Compound & System & Method & Remark & Result \\
\hline
amorphous InGaZnO4 (cooled at 270 K/ps) & Ga atom (bonded to 4 O; to 5 O without the defect; 2.28 Å from the defect) at an O vacancy (charge +2; the missing O was bonded to 1 In, 2 Ga and 1 Zn; nearest metals Ga at 2.1 Å, In at 2.2 Å, Ga at 2.3 Å, Zn at 2.4 Å and Ga at 3.6 Å) & r²SCAN & such values missed their lab check; a learned potential made the glass; the sign means little, as η is near 1 & ⁷¹Ga quadrupolar coupling constant C_Q 17.3 MHz; electric-field-gradient (EFG) asymmetry η 0.96 \\
NH$_2$/OH/NH-terminated amorphous Si$_2$N$_2$O (1.7, 3.4 and 3.4 groups/nm², respectively) & reaction O-H* + Ru(EtCp)2 → O-Ru(EtCp)* + EtCpH (Ru(EtCp)2 = bis(ethylcyclopentadienyl)ruthenium), 1.18 nm² surface unit cell & r2SCAN+rVV10 & one patch of a glass that a learned potential made; the slab has a lower form & Bader partial charge on the reacting O atom in the transition-state structure -1.55 e; Bader partial charge on the reacting H atom in the transition-state structure 0.29 e; Bader partial charge on the reacting Ru atom in the transition-state structure 0.79 e \\
clean Cu(111) & reaction [C2H3O2]* + HfCp2Cl2 → Cl* + [C2H3O2]Hf(C5H5)2Cl* (HfCp2Cl2 = dichlorobis(cyclopentadienyl)hafnium) at a full inhibitor layer of acetic acid (bound by AcOH → C2H3O2* + ½ H2; 6.7 per nm²), less one molecule per cell,, 1.48 nm² surface unit cell & rev-vdW-DF2//r2SCAN+rVV10 & not checked against measurements & energy of the transition state with respect to the separated reactants 0.74 eV; activation energy from the adsorbed state 1.21 eV; ΔE$_{rxn}$ (separated reactants → adsorbed products) -0.86 eV \\
dissociation of adsorbed SiH$_2$F into adsorbed SiH$_2$ and F on Mo(110) & - & harmonic transition-state theory on RPBE//rev-vdW-DF2 & - & lg(k$_{fwd}$/s⁻¹) at 200 °C 3.0; lg(k$_{fwd}$/s⁻¹) at 300 °C 4.6; lg(k$_{fwd}$/s⁻¹) at 400 °C 5.7; lg(k$_{rev}$/s⁻¹) at 300 °C, site-normalised, unit coverages 7.3 \\
ZrCl4 adsorbed on hydroxylated anatase TiO2(001), with 4.7 terminal OH per nm² & coverage 0.78 per nm², intact & r2SCAN+rVV10 & the real surface's reconstruction is left out & slab deformation energy 4.39 eV; deformation energy of the adsorbate 3.86 eV; interaction energy between the distorted adsorbate and distorted surface -10.12 eV; dispersion component of the adsorption energy from the nonlocal correlation functional -0.74 eV; ΔE$_{ZPE}$ on adsorption 0.04 eV; highest normal-mode wavenumber of the adsorbate in the harmonic approximation 371 cm⁻¹ \\
ZnO (space group P63mc) doped with 2.6×10²¹ cm⁻³ S (6.25% of the O sublattice) & neutral dopants on a regular lattice, r2SCAN cell of the dopant-free crystal, SOC off & TASK on r2SCAN geometries & not checked against measurements & shift caused by doping in the lowest of the levels split from the top of the valence band -0.156 eV; spectral weight of the lowest VBM-derived level 32 %; energy of the second-lowest VBM-derived level in the doped crystal relative to the undoped VBM 0.311 eV; spectral weight of the second-lowest VBM-derived level 57 % \\
otherwise H-covered Si(001)-2×1 & reaction GeH2(g) → GeH2* (addition to dangling bonds; the Ge atom bridges the two sites) at the two atoms of one dimer (bare Ge and bare Ge), 2.36 nm² cell & r2SCAN+rVV10 & - & length after reaction of the shorter of the two Ge-Ge bonds formed 2.41 angstrom; d(Ge–Ge) in the product, longer of two new bonds 2.41 angstrom \\
amorphous gallium zinc oxide with an atomic Ga:Zn ratio of 1:5 & Ga atom (bonded to 4 O; 3.59 Å from the defect) at an O vacancy holding one H (charge -1; as H on metal; the missing O was bonded to 1 Ga and 3 Zn; nearest metals Zn at 1.4 Å, Zn at 1.9 Å, Zn at 2.0 Å, Ga at 2.3 Å and Zn at 3.3 Å) & LAK on r2SCAN geometries & such values missed their lab check; a learned potential made the glass; it may ionize in a larger cell; metals trap two of the electrons, and in HSE06 such forms are almost never as stable as charge +1 & ⁷¹Ga quadrupolar coupling constant C_Q 5.8 MHz \\
clean Ru(0001) & C atom (bonded to 3 H and N; one of 2 alike) of intact adsorbed HNMe2, areal coverage of 0.99 per square nanometer & r2SCAN on r2SCAN+rVV10 geometries & - & ground-state Bader charge of C 0.28 e; Bader atomic charge q(C) in the core-hole final state, hole charge counted -0.81 e; ΔN$_{Bader}$ of the adsorbate (core-hole state minus ground state, overestimates charge transfer) 0.40 \\
gas-phase dissociation SiH3(iBu) → SiH3 + iBu & - & CCSD(T)//ωB97X-D3(BJ) & not checked against measurements & bond dissociation energy at 0 K 3.61 eV \\
clean (001) surface of C54-TiSi$_2$ & reaction Mo(cht)(CO)3 → Mo(cht)(CO)2* + CO* (Mo(cht)(CO)3 = tricarbonyl(cycloheptatriene)molybdenum), surface cell area 1.57 nm², p = 10 Pa & transition-state theory on r2SCAN+rVV10 & this method missed its lab check on sticking probabilities; a lower, reacted state exists; a structure isn't fully relaxed; includes a rearrangement of the surface; other bonds change too; the adsorbed molecule has a nearly broken bond; the product can fall back, so it assumes a further step that takes 1 s; the slab has a lower form & log10 of the site-normalised net rate (s⁻¹) at 150 °C, parallel reactions not considered 1.1; log10 of the site-normalised net rate (s⁻¹) at 250 °C, parallel reactions not considered 0.9; log10 of the site-normalised net rate (s⁻¹) at 350 °C, parallel reactions not considered 0.9; log10 of the site-normalised net rate (s⁻¹) at 450 °C, parallel reactions not considered 0.8 \\
an adlayer of atomic N on Si-terminated TiSi(210) (axes b < c < a) & 0.97 nm² cell & r2SCAN+rVV10//rev-vdW-DF2 & not checked against measurements; may be too high, as it was run without spin & ΔE$_f$ per adsorbate at 1.0 nm^-2 vs. N$_2$(g), mean -1.29 eV; ΔE$_f$ per adsorbate at 4.1 nm^-2 vs. N$_2$(g), mean -1.28 eV; ΔE$_f$ per adsorbate at 6.2 nm^-2 vs. N$_2$(g), mean -1.22 eV; ΔE$_f$ per adsorbate at 8.2 nm^-2 vs. N$_2$(g), mean -1.17 eV \\